First-principles data

* ScSCl [Pmmn]: r2SCAN+rVV10 atomic volume 23.0 A^3/atom
* Na₅SnSb₄ [Cmmm, No. 65]: r2SCAN+rVV10 net spin moment 0.00 μB/atom